DFT results

| Compound | Space group | System | Functional | Remark | Surface energy [J m⁻²] |
|---|---|---|---|---|---|
| GaCu4Te5 (11-20) surface | R3m | slab thickness = 4.2 Å | PBEsol | - | 0.32 |
| ZnTi2Ge3 (010) surface | Amm2 | slab thickness = 3.7 Å | PBEsol | - | 1.79 |
| Mg4PdZn2 | R-3m | (0001) surface, 14.4 Å film | LDA | doubtful: it includes the strain energy of another functional's geometry | 0.85 |
| Ta8Au | I4/mmm | (001) surface, 3.4 Å film | r2SCAN | - | 2.83 |
| IrCs3H6 (110) surface | Fm-3m | slab thickness = 6.3 Å | PBEsol | - | 0.25 |
| Ag3SeF2 (010) surface | Immm | slab thickness = 5.2 Å | TM | doubtful: it includes the strain energy of another functional's geometry | 0.43 |
| Mg3SSe2 (010) surface | Cc | slab thickness = 6.2 Å | r2SCAN+rVV10 | doubtful: it includes the strain energy of another functional's geometry | 0.70 |
| YCo4Sn2Ge4 | I-42m | (001) surface, 4.2 Å film | LDA | doubtful: it includes the strain energy of another functional's geometry | 1.82 |